{"formula": "w-AlN", "case": "N interstitial next to a N interstitial, charge 0, C1 symmetry, local vibrational mode: the highest of 3, mainly a stretch of N-N", "xc": "r²SCAN", "harmonic wavenumber shift Δν for double ¹⁵N-for-¹⁴N substitution of the defect's two nitrogen atoms [cm⁻¹]": -50.4}